VAlC2 (P3m1, #156); AM05; net moment 0.00 μB per atom